Simulation summary

- SnRa2(110) (Fm-3m): DFT (r2SCAN) surface energy γ 0.39 J/m²
- SnGeTe2 (R3m), (0001) surface: DFT (r2SCAN) surface energy γ 0.03 J/m²
- Be2Pt2Ca(001) (I4/mmm): DFT (LDA) surface energy γ 1.32 J/m²
- A15 Ta3Ge(221): DFT (r2SCAN) surface energy γ 2.13 J/m²